Relaxed structures from a DFT study of these cases:
- an O vacancy with added F near the interface of monoclinic HfO2(001) on amorphous SiO2
- an O vacancy near the interface of monoclinic HfO2(001) on amorphous SiO2

They can include metastable forms and reference structures, such as a clean host or a free molecule. Learned potentials proposed many of the starting structures, and made any amorphous part.

A periodic cell (FHf50O177Si39, charge +1), relaxed in r2SCAN:
267
Lattice="11.4649 0 0 0.1224 11.5557 0 0 0 26.6217" pbc="T T T"
O 10.48 1.837 0.109
O 0.518 4.083 0.057
O 2.873 8.648 0.105
O 7.926 8.838 0.119
O 3.438 11.325 0.099
O 1.168 6.733 0.219
O 6.136 4.169 0.308
O 2.77 2.299 0.521
O 9.623 5.304 0.528
O 0.578 9.309 0.526
O 7.444 0.253 0.629
Hf 5.67 11.406 0.679
O 5.451 7.012 0.765
Hf 3.539 6.782 0.949
Hf 9.984 9.017 0.982
Hf 0.769 2.235 1.224
Hf 7.745 4.495 1.245
Hf 9.113 0.789 1.406
Hf 4.71 3.197 1.389
Hf 0.113 5.584 1.584
Hf 2.392 10.102 1.558
Hf 6.809 7.998 1.685
O 1.173 0.314 1.784
O 8.291 2.688 1.818
O 3.589 4.901 1.756
O 5.833 9.735 1.899
O 10.614 7.356 2.016
O 5.457 1.449 2.373
O 10.115 10.692 2.413
O 0.894 3.775 2.547
O 7.731 6.169 2.471
O 3.272 8.353 2.582
O 10.799 1.749 2.749
O 8.598 8.673 2.743
O 6.278 4.027 2.827
O 1.648 6.274 2.836
O 3.834 10.966 2.799
O 3.53 2.857 3.244
O 10.303 5.113 3.236
O 8.125 0.557 3.296
O 1.227 9.736 3.285
O 5.875 7.587 3.509
Hf 0.192 0.001 3.659
Hf 7.122 2.293 3.684
Hf 2.602 4.622 3.697
Hf 9.475 6.968 3.72
Hf 4.816 9.35 3.756
Hf 3.955 1.056 4.032
Hf 1.749 7.932 4.132
Hf 8.651 10.305 4.107
Hf 10.841 3.354 4.152
Hf 6.301 5.692 4.172
O 1.915 0.793 4.414
O 8.836 3.035 4.516
O 4.301 5.411 4.474
O 6.638 10.029 4.474
O 11.204 7.552 4.589
O 5.847 1.313 5.048
O 1.288 3.636 5.102
O 8.198 5.93 5.125
O 10.53 10.548 5.067
O 3.626 8.245 5.176
O 11.125 1.465 5.355
O 6.576 3.78 5.384
O 2.04 6.08 5.424
O 8.93 8.39 5.408
O 4.352 10.717 5.373
O 3.574 2.027 5.921
O 1.342 8.968 5.937
O 10.477 4.393 5.965
O 8.26 11.3 5.95
O 5.938 6.592 6.073
Hf 1.572 1.73 6.285
Hf 8.458 4.056 6.337
Hf 6.262 10.951 6.306
Hf 3.908 6.364 6.373
Hf 10.832 8.623 6.36
Hf 9.882 0.412 6.723
Hf 5.302 2.737 6.708
Hf 0.753 5.067 6.775
Hf 7.67 7.361 6.805
Hf 3.082 9.648 6.752
O 2.095 11.431 7.049
O 4.319 4.513 7.106
O 6.691 9.136 7.141
O 8.958 2.236 7.153
O 11.31 6.87 7.275
O 6.191 1.034 7.678
O 1.618 3.355 7.704
O 10.855 10.275 7.675
O 8.555 5.661 7.773
O 3.981 7.952 7.796
O 0.07 1.28 7.973
O 6.997 3.623 7.974
O 2.422 5.919 8.045
O 4.745 10.511 7.97
O 9.329 8.195 8.095
O 1.973 9.29 8.533
O 8.805 0.079 8.571
O 4.273 2.424 8.554
O 11.122 4.711 8.623
O 6.654 7.064 8.709
Hf 7.87 1.872 8.903
Hf 3.314 4.208 8.935
Hf 1.051 11.096 8.885
Hf 5.622 8.821 8.995
Hf 10.235 6.527 9.095
Hf 4.689 0.573 9.291
Hf 0.087 2.894 9.337
Hf 7.114 5.215 9.389
Hf 9.335 9.83 9.405
Hf 2.485 7.544 9.456
O 2.664 0.309 9.644
O 5.097 4.927 9.761
O 7.339 9.568 9.781
O 9.595 2.43 9.886
O 0.523 7.062 10.008
O 11.227 10.119 10.25
O 6.561 0.834 10.286
O 1.976 3.15 10.265
O 8.975 5.375 10.388
O 4.389 7.744 10.434
O 7.299 3.318 10.519
O 0.415 0.992 10.592
O 2.839 5.555 10.634
O 5.038 10.21 10.616
O 9.69 7.94 10.825
O 4.274 1.619 11.065
O 2.103 8.817 11.114
O 11.219 3.848 11.247
O 8.948 10.879 11.252
Hf 2.289 1.389 11.402
O 6.748 6.127 11.469
Hf 9.17 3.648 11.574
Hf 4.757 5.892 11.561
Hf 6.957 10.459 11.656
Hf 6.093 2.216 11.802
Hf 0.157 8.231 11.798
Hf 10.736 11.489 11.859
Hf 1.479 4.618 11.998
Hf 3.757 9.296 12.105
F 2.837 11.167 12.211
O 5.041 3.948 12.409
Hf 8.39 7.053 12.384
O 7.397 8.751 12.435
O 1.546 6.775 12.614
O 2.521 2.937 12.785
O 11.255 9.891 12.823
O 7.128 0.649 12.913
O 9.617 1.57 12.863
O 7.623 3.05 13.023
O 4.141 7.43 12.987
O 9.332 4.974 13.07
O 5.237 10.626 13.133
O 10.522 7.083 13.223
O 0.667 0.835 13.274
O 3.272 5.18 13.345
O 4.831 1.821 13.533
Si 3.922 3.407 13.517
Si 8.202 1.667 13.653
O 0.432 4.729 13.654
Si 2.794 6.728 13.661
O 2.453 9.248 13.777
Si 10.572 5.575 13.95
Si 4.907 0.291 14.193
O 8.063 6.901 14.36
Si 0.338 0.218 14.663
O 3.457 0.117 14.861
O 3.814 3.458 15.099
O 10.516 11.162 15.068
O 2.43 7.159 15.184
Si 2.001 8.752 15.233
O 8.108 1.637 15.271
O 5.928 0.305 15.438
O 10.398 5.377 15.547
O 0.406 8.945 15.52
O 9.169 8.951 15.537
Si 8.242 7.614 15.777
Si 10.504 9.722 15.937
O 1.24 0.301 15.954
Si 6.794 1.409 16.246
Si 2.879 11.249 16.231
O 5.987 2.808 16.442
O 6.799 7.973 16.375
O 2.752 9.647 16.375
Si 4.578 3.623 16.495
O 4.743 5.213 16.706
O 8.93 6.786 17.011
Si 10.221 5.822 17.09
O 3.398 0.381 17.516
O 10.51 10.124 17.481
O 3.55 3.039 17.585
O 0.071 6.654 17.563
O 4.565 7.743 17.591
O 7.143 0.806 17.698
Si 6.068 8.352 17.753
Si 4.167 6.191 17.872
O 6.255 9.944 17.863
O 2.583 6.04 18.049
O 10.039 4.628 18.2
Si 3.116 1.726 18.398
O 1.543 1.75 18.719
Si 1.173 6.402 18.73
Si 7.046 11.081 18.695
Si 10.154 10.541 19.005
O 6.634 7.707 19.144
O 4.944 5.69 19.2
O 8.541 10.65 19.179
O 10.794 0.37 19.331
O 1.336 7.729 19.615
O 4.055 1.678 19.683
Si 10.722 4.366 19.684
O 0.654 5.188 19.667
Si 0.406 1.462 19.843
O 6.052 11.359 19.938
O 11.03 2.821 20.013
Si 6.118 6.441 20.016
O 10.769 9.405 19.978
O 7.363 5.464 20.29
Si 0.756 8.914 20.52
O 1.86 10.111 20.463
Si 4.878 0.755 20.715
O 9.787 4.878 20.902
O 1.189 0.975 21.195
O 5.439 6.822 21.448
O 5.863 1.709 21.547
Si 8.316 5.036 21.529
Si 2.224 11.227 21.597
O 3.831 11.537 21.567
O 5.21 4.192 21.967
O 7.746 3.621 22.14
O 0.586 8.462 22.067
Si 6.251 3.019 22.383
Si 5.019 5.701 22.542
O 8.286 6.218 22.663
O 1.731 10.606 23.034
O 3.532 5.827 23.099
Si 0.76 9.328 23.423
O 5.996 5.831 23.827
O 6.065 2.51 23.92
Si 7.385 6.609 23.973
O 10.784 9.807 23.957
O 10.122 0.693 24.333
O 7.097 8.168 24.255
O 11.225 2.984 24.418
O 1.701 4.678 24.367
O 8.279 10.402 24.504
O 3.53 1.438 24.594
Si 3.211 5.182 24.56
O 1.341 8.399 24.609
O 10.705 5.505 24.76
Si 9.808 10.756 24.807
Si 4.806 2.443 24.91
O 4.13 3.899 24.951
Si 0.323 4.358 25.066
Si 11.081 1.611 25.208
O 8.136 6.023 25.29
Si 7.265 9.409 25.297
O 1.118 1.071 25.676
O 3.442 6.238 25.705
O 5.934 10.199 25.72
Si 9.672 6.216 25.773
Si 2.753 1.096 25.98
O 10.129 7.725 26.012
Si 1.374 8.216 26.206
O 5.211 1.833 26.38
O 9.969 10.762 26.429

A periodic cell (FHf50O177Si39, charge -1), relaxed in r2SCAN:
267
Lattice="11.4649 0 0 0.1224 11.5557 0 0 0 26.6217" pbc="T T T"
O 10.482 1.846 0.132
O 0.531 4.089 0.069
O 2.853 8.648 0.093
O 7.919 8.839 0.14
O 3.438 11.326 0.108
O 1.141 6.743 0.191
O 6.143 4.173 0.322
O 2.767 2.299 0.531
O 9.625 5.301 0.539
O 0.565 9.316 0.512
O 7.437 0.252 0.649
Hf 5.662 11.408 0.719
O 5.42 7.024 0.795
Hf 3.507 6.784 0.979
Hf 9.978 9.018 1.001
Hf 0.769 2.23 1.25
Hf 7.748 4.488 1.269
Hf 9.109 0.785 1.434
Hf 4.716 3.197 1.408
Hf 0.116 5.589 1.598
Hf 2.385 10.096 1.569
Hf 6.8 7.989 1.711
O 1.176 0.313 1.798
O 8.293 2.681 1.828
O 3.59 4.891 1.76
O 5.839 9.734 1.916
O 10.611 7.355 2.017
O 5.456 1.442 2.377
O 10.115 10.684 2.425
O 7.729 6.163 2.482
O 0.896 3.774 2.561
O 3.272 8.358 2.581
O 10.8 1.74 2.766
O 6.279 4.016 2.841
O 1.671 6.28 2.813
O 8.596 8.667 2.757
O 3.837 10.964 2.803
O 10.316 5.114 3.247
O 8.128 0.553 3.318
O 3.534 2.852 3.26
O 1.224 9.731 3.287
O 5.878 7.583 3.532
Hf 7.12 2.289 3.717
Hf 2.598 4.617 3.719
Hf 9.476 6.967 3.745
Hf 0.31 11.551 3.691
Hf 4.815 9.349 3.783
Hf 3.949 1.048 4.064
Hf 8.645 10.295 4.142
Hf 10.841 3.346 4.183
Hf 6.305 5.682 4.204
Hf 1.75 7.93 4.157
O 1.914 0.775 4.432
O 8.834 3.034 4.517
O 4.304 5.396 4.478
O 6.633 10.029 4.486
O 11.206 7.556 4.584
O 5.848 1.303 5.059
O 1.294 3.625 5.116
O 8.207 5.92 5.136
O 10.531 10.541 5.085
O 3.626 8.24 5.182
O 11.125 1.454 5.372
O 6.577 3.763 5.401
O 2.041 6.068 5.412
O 8.932 8.379 5.413
O 4.351 10.714 5.383
O 3.574 2.005 5.942
O 1.339 8.96 5.944
O 10.474 4.359 5.981
O 8.259 11.268 5.981
O 5.942 6.564 6.091
Hf 1.567 1.705 6.329
Hf 6.253 10.942 6.346
Hf 8.454 4.029 6.374
Hf 3.907 6.334 6.396
Hf 10.826 8.61 6.393
Hf 9.881 0.397 6.773
Hf 5.303 2.716 6.753
Hf 0.756 5.04 6.806
Hf 7.682 7.342 6.839
Hf 3.077 9.64 6.79
O 8.927 2.201 7.144
O 4.315 4.484 7.118
O 6.684 9.112 7.134
O 2.108 11.425 7.081
O 11.29 6.835 7.242
O 6.187 1.011 7.694
O 1.629 3.322 7.725
O 10.861 10.253 7.705
O 8.558 5.63 7.784
O 3.99 7.925 7.794
O 0.069 1.261 7.986
O 6.993 3.599 7.997
O 2.424 5.884 8.024
O 4.742 10.493 7.987
O 9.337 8.185 8.094
O 1.977 9.272 8.532
O 8.834 0.074 8.614
O 4.273 2.397 8.593
O 11.14 4.685 8.626
O 6.681 7.047 8.723
Hf 7.858 1.848 8.946
Hf 3.298 4.171 8.978
Hf 5.656 8.811 9.01
Hf 1.035 11.082 8.957
Hf 10.219 6.494 9.103
Hf 4.631 0.549 9.373
Hf 0.092 2.864 9.396
Hf 7.108 5.187 9.443
Hf 2.505 7.516 9.445
Hf 9.387 9.82 9.486
O 2.628 0.264 9.721
O 9.577 2.48 9.846
O 5.094 4.895 9.761
O 7.369 9.575 9.772
O 0.533 7.037 9.925
O 6.548 0.815 10.307
O 1.976 3.103 10.317
O 11.28 10.062 10.308
O 8.976 5.362 10.412
O 4.43 7.724 10.417
O 0.347 0.949 10.605
O 7.29 3.283 10.556
O 2.841 5.541 10.61
O 5.071 10.187 10.602
O 9.683 7.905 10.786
O 2.158 8.743 11.083
O 4.237 1.532 11.156
O 11.209 3.841 11.268
O 9.005 10.828 11.326
O 6.742 6.075 11.478
Hf 2.167 1.318 11.575
Hf 9.168 3.583 11.627
Hf 4.736 5.859 11.595
Hf 7.013 10.449 11.674
Hf 6.06 2.175 11.848
Hf 0.181 8.158 11.751
Hf 1.486 4.616 12.044
Hf 3.835 9.244 12.042
Hf 10.832 11.424 12.131
F 2.833 11.026 12.207
O 5.04 3.934 12.41
Hf 8.402 7.014 12.375
O 7.37 8.697 12.389
O 1.547 6.725 12.561
O 9.574 1.641 12.777
O 2.53 2.964 12.821
O 11.302 9.697 12.837
O 7.145 0.623 12.931
O 4.242 7.409 12.964
O 7.571 3.034 13.074
O 9.289 4.927 13.114
O 10.511 7.007 13.15
O 5.254 10.614 13.121
O 0.775 0.877 13.156
O 3.29 5.251 13.319
Si 3.914 3.464 13.534
O 4.838 1.83 13.591
Si 2.777 6.9 13.649
Si 8.205 1.659 13.671
O 0.418 4.712 13.671
O 2.468 8.85 13.703
Si 10.553 5.543 13.954
Si 4.865 0.269 14.193
O 8.125 6.972 14.363
O 10.53 11.33 14.672
O 3.385 0.061 14.756
Si 0.111 1.185 14.832
O 3.821 3.531 15.11
O 2.327 7.067 15.235
Si 1.887 8.679 15.229
O 8.08 1.589 15.284
O 0.312 8.957 15.445
O 9.139 9.171 15.379
O 5.867 0.272 15.462
O 10.391 5.43 15.559
Si 10.518 9.998 15.639
Si 8.329 7.796 15.72
O 1.107 0.27 15.872
Si 2.696 11.257 16.096
Si 6.763 1.373 16.238
O 2.685 9.633 16.269
O 5.986 2.789 16.435
O 6.872 8.053 16.368
Si 4.596 3.619 16.501
O 4.82 5.195 16.755
O 9.084 7.04 16.973
Si 10.27 5.954 17.075
O 10.47 10.418 17.221
O 3.321 0.361 17.372
O 3.56 3.031 17.578
O 0.171 6.693 17.557
O 4.613 7.728 17.57
O 7.106 0.81 17.712
Si 6.102 8.37 17.733
Si 4.216 6.184 17.883
O 6.21 9.96 17.902
O 2.64 6.01 18.086
O 10.01 4.792 18.221
Si 3.105 1.668 18.296
O 1.555 1.764 18.698
Si 1.234 6.413 18.741
Si 7.066 11.074 18.694
Si 10.19 10.6 18.792
O 6.669 7.723 19.134
O 8.581 10.627 19.09
O 4.968 5.718 19.241
O 10.785 0.399 19.314
O 4.082 1.553 19.559
Si 10.717 4.423 19.662
O 0.662 5.224 19.684
O 1.434 7.724 19.651
O 10.859 9.398 19.673
Si 0.398 1.497 19.789
O 11.02 2.864 19.935
Si 6.146 6.48 20.028
O 6.142 11.34 20.005
O 7.385 5.498 20.313
Si 0.767 8.961 20.418
O 1.87 10.159 20.42
Si 4.892 0.737 20.672
O 9.8 4.876 20.929
O 1.174 1.018 21.165
O 5.812 1.767 21.496
Si 8.328 5.045 21.544
O 5.471 6.867 21.469
O 3.706 0.009 21.556
Si 2.215 11.273 21.559
O 5.202 4.236 21.972
O 0.487 8.576 21.983
O 7.73 3.634 22.145
Si 6.226 3.041 22.365
Si 5.026 5.743 22.55
O 8.3 6.22 22.691
O 1.716 10.639 22.996
O 3.539 5.87 23.115
Si 0.728 9.372 23.376
O 5.998 5.851 23.842
O 6.039 2.502 23.895
Si 7.392 6.618 23.993
O 10.766 9.846 23.953
O 7.106 8.177 24.275
O 10.099 0.72 24.362
O 11.24 2.989 24.437
O 1.701 4.7 24.366
O 8.264 10.418 24.527
O 3.516 1.444 24.604
Si 3.214 5.199 24.566
O 1.313 8.433 24.569
O 10.701 5.504 24.773
Si 9.792 10.777 24.826
Si 4.797 2.446 24.91
O 4.129 3.907 24.934
Si 0.332 4.368 25.082
Si 11.08 1.619 25.232
O 8.134 6.023 25.309
Si 7.258 9.418 25.326
O 1.113 1.062 25.686
O 3.438 6.237 25.725
O 5.924 10.201 25.744
Si 9.671 6.218 25.79
Si 2.749 1.096 25.995
O 10.115 7.732 26.012
Si 1.356 8.229 26.176
O 5.209 1.843 26.379
O 9.959 10.77 26.444

A periodic cell (FHf50O177Si39, charge +1), relaxed in HSE06:
267
Lattice="11.4649 0 0 0.1224 11.5557 0 0 0 26.6217" pbc="T T T"
O 10.495 1.833 0.11
O 0.529 4.082 0.056
O 2.88 8.645 0.092
O 7.941 8.839 0.108
O 3.45 11.325 0.101
O 1.187 6.738 0.22
O 6.146 4.151 0.318
O 2.782 2.299 0.52
O 9.634 5.295 0.533
O 0.591 9.307 0.511
O 7.454 0.26 0.626
Hf 5.688 11.404 0.664
O 5.462 7.015 0.756
Hf 3.552 6.783 0.933
Hf 9.999 9.016 0.968
Hf 0.783 2.235 1.22
Hf 7.75 4.491 1.248
Hf 9.122 0.793 1.404
Hf 4.715 3.193 1.389
Hf 0.126 5.588 1.582
Hf 2.402 10.098 1.55
Hf 6.82 7.999 1.673
O 1.192 0.316 1.788
O 8.303 2.689 1.823
O 3.61 4.91 1.77
O 5.842 9.732 1.89
O 10.629 7.356 2.014
O 5.464 1.456 2.374
O 10.123 10.695 2.405
O 0.902 3.778 2.547
O 7.742 6.17 2.469
O 3.277 8.355 2.573
O 10.819 1.749 2.743
O 8.613 8.671 2.723
O 6.299 4.025 2.834
O 1.66 6.269 2.841
O 3.844 10.962 2.796
O 3.53 2.851 3.231
O 10.32 5.117 3.235
O 8.14 0.56 3.289
O 1.24 9.735 3.274
O 5.882 7.581 3.493
Hf 0.331 11.554 3.649
Hf 7.137 2.29 3.682
Hf 2.615 4.619 3.693
Hf 9.49 6.968 3.704
Hf 4.828 9.347 3.742
Hf 3.964 1.054 4.027
Hf 1.763 7.933 4.128
Hf 8.661 10.302 4.093
Hf 10.852 3.354 4.152
Hf 6.309 5.692 4.171
O 1.93 0.784 4.426
O 8.849 3.041 4.516
O 4.315 5.387 4.494
O 6.649 10.032 4.461
O 11.221 7.558 4.578
O 5.853 1.313 5.045
O 1.297 3.637 5.11
O 8.208 5.929 5.124
O 10.536 10.552 5.053
O 3.638 8.246 5.17
O 11.146 1.467 5.341
O 6.594 3.774 5.394
O 2.062 6.076 5.43
O 8.947 8.381 5.378
O 4.37 10.715 5.357
O 3.589 2.053 5.907
O 1.359 8.98 5.927
O 8.274 11.3 5.93
O 10.492 4.385 5.967
O 5.952 6.593 6.058
Hf 1.589 1.741 6.277
Hf 8.475 4.057 6.339
Hf 10.849 8.623 6.335
Hf 6.277 10.965 6.284
Hf 3.928 6.358 6.372
Hf 9.896 0.422 6.703
Hf 5.312 2.747 6.715
Hf 3.103 9.653 6.744
Hf 0.764 5.071 6.782
Hf 7.699 7.343 6.783
O 8.961 2.236 7.14
O 6.708 9.12 7.103
O 2.146 11.451 7.067
O 4.358 4.53 7.16
O 11.313 6.863 7.25
O 6.199 1.05 7.668
O 1.641 3.365 7.728
O 10.874 10.282 7.651
O 8.569 5.657 7.779
O 3.996 7.957 7.785
O 0.099 1.293 7.946
O 4.78 10.519 7.937
O 7.013 3.625 7.997
O 9.348 8.194 8.04
O 2.446 5.924 8.055
O 8.826 0.085 8.526
O 2.002 9.293 8.525
O 4.259 2.414 8.552
O 11.151 4.719 8.632
O 6.656 7.028 8.69
Hf 7.896 1.868 8.894
Hf 5.678 8.805 8.92
Hf 1.073 11.105 8.863
Hf 3.316 4.2 8.961
Hf 10.226 6.519 9.068
Hf 4.692 0.583 9.285
Hf 9.378 9.834 9.349
Hf 0.125 2.897 9.356
Hf 7.099 5.197 9.431
Hf 2.482 7.546 9.446
O 2.691 0.218 9.724
O 7.391 9.546 9.719
O 9.622 2.449 9.867
O 5.09 4.876 9.867
O 0.533 7.119 9.938
O 11.256 10.128 10.209
O 6.565 0.83 10.261
O 2.015 3.116 10.323
O 8.955 5.372 10.403
O 4.415 7.745 10.431
O 0.436 1 10.53
O 7.322 3.279 10.537
O 5.132 10.204 10.511
O 2.827 5.565 10.643
O 9.692 7.908 10.745
O 4.291 1.581 11.093
O 8.968 10.937 11.143
O 2.138 8.868 11.155
O 11.253 3.855 11.26
Hf 2.27 1.304 11.456
O 6.707 6.091 11.535
Hf 9.206 3.628 11.587
Hf 4.718 5.848 11.645
Hf 7.058 10.448 11.592
Hf 0.106 8.237 11.729
Hf 6.127 2.177 11.803
Hf 10.747 11.515 11.83
Hf 3.919 9.315 11.872
Hf 1.534 4.597 12.053
F 3.058 11.119 12.32
Hf 8.402 7.024 12.391
O 7.466 8.734 12.355
O 5.003 3.832 12.502
O 1.485 6.861 12.571
O 11.018 9.829 12.717
O 9.651 1.613 12.815
O 7.199 0.648 12.887
O 2.533 2.882 12.851
O 7.626 3.04 13.031
O 4.044 7.636 13.013
O 0.796 0.601 13.08
O 9.337 4.942 13.091
O 5.406 10.508 13.056
O 10.492 7.06 13.171
O 3.273 5.346 13.294
O 4.777 1.583 13.6
Si 3.987 3.087 13.562
Si 2.723 6.843 13.609
Si 8.257 1.677 13.652
O 0.458 4.783 13.665
Si 10.566 5.579 13.954
Si 5.056 0.042 14.24
O 1.648 9.816 14.235
O 8.107 6.954 14.368
Si 0.865 11.274 14.438
O 10.82 11.038 15.016
O 3.922 11.056 15.048
O 3.873 3.478 15.075
O 2.321 7.404 15.066
O 8.201 1.663 15.27
O 6.155 0.225 15.386
O 10.394 5.376 15.548
Si 1.636 8.806 15.525
O 8.986 9.14 15.549
O 1.534 0.414 15.684
Si 8.256 7.689 15.78
O 11.552 8.67 15.926
Si 10.377 9.803 15.994
Si 6.895 1.373 16.242
Si 2.915 11.138 16.295
O 5.998 2.724 16.418
O 6.796 7.874 16.415
Si 4.61 3.574 16.5
O 2.47 9.611 16.664
O 4.781 5.154 16.754
O 9.069 6.927 16.984
Si 10.273 5.859 17.088
O 3.434 0.34 17.546
O 3.551 2.978 17.545
O 10.278 10.369 17.482
O 0.187 6.561 17.555
O 4.595 7.7 17.641
O 7.203 0.773 17.703
Si 6.099 8.314 17.789
Si 4.222 6.142 17.92
O 6.321 9.901 17.881
O 2.644 5.99 18.121
O 10.028 4.701 18.232
Si 3.096 1.69 18.389
O 1.523 1.693 18.704
Si 7.046 11.074 18.724
Si 1.227 6.371 18.772
Si 10.091 10.596 19.06
O 5.009 5.646 19.235
O 6.671 7.686 19.181
O 8.493 10.68 19.349
O 10.753 0.385 19.461
O 1.361 7.725 19.621
O 4.001 1.706 19.703
Si 10.729 4.389 19.696
O 0.669 5.195 19.724
Si 0.405 1.471 19.861
O 10.779 9.385 19.887
O 5.978 11.375 19.892
O 11.049 2.844 19.987
Si 6.16 6.423 20.05
O 7.4 5.449 20.327
Si 0.75 8.922 20.488
O 1.839 10.131 20.458
Si 4.843 0.772 20.705
O 9.81 4.858 20.942
O 1.205 1.004 21.211
O 5.855 1.708 21.528
O 5.465 6.814 21.469
Si 8.341 5.008 21.562
Si 2.214 11.237 21.595
O 3.82 11.539 21.571
O 5.237 4.189 21.986
O 0.556 8.484 22.04
O 7.761 3.592 22.158
Si 6.261 2.999 22.381
Si 5.038 5.695 22.556
O 8.304 6.186 22.698
O 1.724 10.603 23.026
O 3.545 5.814 23.096
Si 0.753 9.327 23.404
O 6 5.838 23.847
O 6.064 2.478 23.912
Si 7.395 6.602 23.988
O 10.784 9.805 23.954
O 10.14 0.692 24.335
O 7.122 8.165 24.253
O 11.239 2.978 24.421
O 1.706 4.677 24.363
O 8.287 10.407 24.495
O 3.531 1.427 24.594
Si 3.218 5.168 24.551
O 1.337 8.4 24.594
O 10.706 5.491 24.765
Si 9.814 10.758 24.799
Si 4.807 2.429 24.901
O 4.135 3.884 24.937
Si 0.331 4.353 25.066
Si 11.095 1.607 25.211
O 8.14 6.023 25.312
Si 7.281 9.409 25.288
O 1.131 1.079 25.691
O 3.449 6.214 25.702
O 5.951 10.194 25.713
Si 9.68 6.204 25.78
Si 2.768 1.096 25.985
O 10.143 7.707 26.02
Si 1.383 8.214 26.19
O 5.205 1.825 26.375
O 9.973 10.759 26.42
